{"formula": "wurtzite-structure ZnO with 66.7% of its cation sites occupied by Mg", "case": "stress-free, one quasi-random Mg32Zn16O48 cell, single domain", "xc": "hybrid DFT (HSE06)", "remark": "the same calculation in r2SCAN+rVV10 missed its lab check", "33 component of the piezoelectric strain tensor d [pm/V]": 17.2, "31 component of the piezoelectric strain tensor d [pm/V]": -7.3, "15 component of the piezoelectric strain tensor d [pm/V]": -7.6, "effective piezoelectric coefficient d33,f of a clamped film along c [pm/V]": 8.97}
{"formula": "wurtzite Al0.83Sc0.17N with Gd on 12.5% of the cation sites", "case": "stress-free, one quasi-random Al34Sc8Gd6N48 cell, single domain", "xc": "r2SCAN+rVV10", "remark": "this method missed its lab check", "33 component of the piezoelectric strain tensor d [pm/V]": 15.7, "31 component of the piezoelectric strain tensor d [pm/V]": -6.2, "15 component of the piezoelectric strain tensor d [pm/V]": -3.5, "effective piezoelectric coefficient d33,f of a clamped film along c [pm/V]": 9.16}
{"formula": "wurtzite AlN with Gd on 8.33% of the cation sites", "case": "stress-free, one quasi-random Al44Gd4N48 cell, single domain", "xc": "r2SCAN+rVV10", "remark": "this method missed its lab check", "33 component of the piezoelectric strain tensor d [pm/V]": 6.8, "31 component of the piezoelectric strain tensor d [pm/V]": -2.9, "15 component of the piezoelectric strain tensor d [pm/V]": -3.3, "effective piezoelectric coefficient d33,f of a clamped film along c [pm/V]": 4.82}
{"formula": "polar orthorhombic (Pca21) ZrO2 with In on 3.12% of the cation sites and Ta on 3.12% of the cation sites", "case": "stress-free, one quasi-random Zr30InTaO64 cell, single domain, axis 1 the long one and 3 along the polarization as counted from fluorite", "xc": "r2SCAN+rVV10", "remark": "not checked against measurements", "33 component of the piezoelectric strain tensor d [pm/V]": -2.6, "31 component of the piezoelectric strain tensor d [pm/V]": -3.1, "32 component of the piezoelectric strain tensor d [pm/V]": -2.9, "15 component of the piezoelectric strain tensor d [pm/V]": -3.1, "24 component of the piezoelectric strain tensor d [pm/V]": 8.3, "effective piezoelectric coefficient d33,f of a clamped film along c [pm/V]": -4.50}
{"formula": "Al,Ge-codoped polar orthorhombic (Pca2_1) ZrO2 with Al on 6.25% and Ge on 3.12% of the cation sites and compensating vacancies on 1.56% of the O sites", "case": "stress-free, one quasi-random Zr29Al2GeO63 cell, single domain, axis 1 the long one and 3 along the polarization as counted from fluorite", "xc": "hybrid DFT (HSE06)", "remark": "not checked against measurements; the polar phase is strongly distorted", "33 component of the piezoelectric strain tensor d [pm/V]": -1.1, "31 component of the piezoelectric strain tensor d [pm/V]": -3.7, "32 component of the piezoelectric strain tensor d [pm/V]": -3.1, "15 component of the piezoelectric strain tensor d [pm/V]": -5.9, "24 component of the piezoelectric strain tensor d [pm/V]": 13.1, "effective piezoelectric coefficient d33,f of a clamped film along c [pm/V]": -2.99}
{"formula": "wurtzite-structure GaN with 25% of its cation sites occupied by Dy", "case": "stress-free, one quasi-random Ga36Dy12N48 cell, single domain", "xc": "r2SCAN+rVV10", "remark": "this method missed its lab check", "33 component of the piezoelectric strain tensor d [pm/V]": 10.2, "31 component of the piezoelectric strain tensor d [pm/V]": -4.6, "15 component of the piezoelectric strain tensor d [pm/V]": -4.9, "effective piezoelectric coefficient d33,f of a clamped film along c [pm/V]": 5.98}
{"formula": "Hf0.75Zr0.25O2, polar orthorhombic Pca21 structure, O sublattice 1.56% vacant with no charge compensation", "case": "stress-free, one quasi-random Hf24Zr8O63 cell, single domain, axis 1 the long one and 3 along the polarization as counted from fluorite", "xc": "r2SCAN+rVV10", "remark": "not checked against measurements", "33 component of the piezoelectric strain tensor d [pm/V]": -2.9, "31 component of the piezoelectric strain tensor d [pm/V]": -2.2, "32 component of the piezoelectric strain tensor d [pm/V]": -2.0, "15 component of the piezoelectric strain tensor d [pm/V]": -2.3, "24 component of the piezoelectric strain tensor d [pm/V]": 6.9, "effective piezoelectric coefficient d33,f of a clamped film along c [pm/V]": -4.25}
{"formula": "La-doped wurtzite AlN with La on 8.33% of cation sites, filling adjacent (0001) planes one after another", "case": "stress-free, Al44La4N48 cell, single domain", "xc": "hybrid DFT (HSE06)", "remark": "the same calculation in r2SCAN+rVV10 missed its lab check", "33 component of the piezoelectric strain tensor d [pm/V]": 6.7, "31 component of the piezoelectric strain tensor d [pm/V]": -2.7, "15 component of the piezoelectric strain tensor d [pm/V]": -5.5, "effective piezoelectric coefficient d33,f of a clamped film along c [pm/V]": 4.90}
{"formula": "polar Pca2₁ Hf0.5Zr0.5O2 containing Mn on 6.25% of cation sites together with compensating O-site vacancies on 3.12% of O sites", "case": "stress-free, one quasi-random Hf15Zr15Mn2O62 cell, single domain, axis 1 the long one and 3 along the polarization as counted from fluorite", "xc": "hybrid DFT (HSE06)", "remark": "not checked against measurements", "33 component of the piezoelectric strain tensor d [pm/V]": -0.9, "31 component of the piezoelectric strain tensor d [pm/V]": -3.4, "32 component of the piezoelectric strain tensor d [pm/V]": -2.4, "15 component of the piezoelectric strain tensor d [pm/V]": -3.3, "24 component of the piezoelectric strain tensor d [pm/V]": 6.1, "effective piezoelectric coefficient d33,f of a clamped film along c [pm/V]": -2.55}
{"formula": "wurtzite AlN with Er on 41.7% of the cation sites", "case": "stress-free, one quasi-random Al28Er20N48 cell, single domain", "xc": "DFT (r2SCAN)", "remark": "the same calculation in r2SCAN+rVV10 missed its lab check", "33 component of the piezoelectric strain tensor d [pm/V]": 22.1, "31 component of the piezoelectric strain tensor d [pm/V]": -9.3, "15 component of the piezoelectric strain tensor d [pm/V]": -4.4, "effective piezoelectric coefficient d33,f of a clamped film along c [pm/V]": 10.66}
{"formula": "La,Ge-codoped polar orthorhombic (Pca2_1) ZrO2 with La on 12.5% and Ge on 6.25% of the cation sites and compensating vacancies on 3.12% of the O sites", "case": "stress-free, one quasi-random Zr26La4Ge2O62 cell, single domain, axis 1 the long one and 3 along the polarization as counted from fluorite", "xc": "r2SCAN+rVV10", "remark": "not checked against measurements; the polar phase is strongly distorted; a more distorted form of the stress-free polar phase is lower", "33 component of the piezoelectric strain tensor d [pm/V]": -1.2, "31 component of the piezoelectric strain tensor d [pm/V]": -0.9, "32 component of the piezoelectric strain tensor d [pm/V]": -1.5, "15 component of the piezoelectric strain tensor d [pm/V]": 2.0, "24 component of the piezoelectric strain tensor d [pm/V]": 19.1, "effective piezoelectric coefficient d33,f of a clamped film along c [pm/V]": -2.01}
{"formula": "wurtzite-type AlN with indium on 16.7% of the cation sites, segregated to every second (0001) plane", "case": "stress-free, Al40In8N48 cell, single domain", "xc": "r2SCAN+rVV10", "remark": "this method missed its lab check", "33 component of the piezoelectric strain tensor d [pm/V]": 4.9, "31 component of the piezoelectric strain tensor d [pm/V]": -2.2, "15 component of the piezoelectric strain tensor d [pm/V]": -3.6, "effective piezoelectric coefficient d33,f of a clamped film along c [pm/V]": 3.60}
{"formula": "wurtzite AlN with 25% Zn and 25% Si on the cation sublattice", "case": "stress-free, one quasi-random Al24Zn12Si12N48 cell, single domain", "xc": "DFT (LDA)", "remark": "the same calculation in r2SCAN+rVV10 missed its lab check", "33 component of the piezoelectric strain tensor d [pm/V]": 4.2, "31 component of the piezoelectric strain tensor d [pm/V]": -1.9, "15 component of the piezoelectric strain tensor d [pm/V]": -3.5, "effective piezoelectric coefficient d33,f of a clamped film along c [pm/V]": 3.04}
{"formula": "polar Pca2₁ Hf0.5Zr0.5O2 containing Er on 12.5% of cation sites together with compensating O-site vacancies on 3.12% of O sites", "case": "stress-free, one quasi-random Hf14Zr14Er4O62 cell, single domain, axis 1 the long one and 3 along the polarization as counted from fluorite", "xc": "hybrid DFT (HSE06)", "remark": "not checked against measurements; functionals disagree widely", "33 component of the piezoelectric strain tensor d [pm/V]": -0.3, "effective piezoelectric coefficient d33,f of a clamped film along c [pm/V]": -0.92}
{"formula": "Mg/O co-substituted wurtzite Al0.67Sc0.33N (4.17% of cation sites Mg, 4.17% of anion sites O)", "case": "stress-free, one quasi-random Al30Sc16Mg2N46O2 cell, single domain", "xc": "hybrid DFT (HSE06)", "remark": "the same calculation in r2SCAN+rVV10 missed its lab check", "33 component of the piezoelectric strain tensor d [pm/V]": 31.4, "31 component of the piezoelectric strain tensor d [pm/V]": -10.9, "15 component of the piezoelectric strain tensor d [pm/V]": -2.1, "effective piezoelectric coefficient d33,f of a clamped film along c [pm/V]": 15.63}
{"formula": "Sn-doped polar orthorhombic ZrO2 (Pca2₁) with Sn on 12.5% of cation sites", "case": "stress-free, one quasi-random Zr28Sn4O64 cell, single domain, axis 1 the long one and 3 along the polarization as counted from fluorite", "xc": "hybrid DFT (HSE06)", "remark": "not checked against measurements", "33 component of the piezoelectric strain tensor d [pm/V]": -4.1, "31 component of the piezoelectric strain tensor d [pm/V]": -15.8, "32 component of the piezoelectric strain tensor d [pm/V]": -1.6, "15 component of the piezoelectric strain tensor d [pm/V]": -9.6, "24 component of the piezoelectric strain tensor d [pm/V]": 5.6, "effective piezoelectric coefficient d33,f of a clamped film along c [pm/V]": -6.20}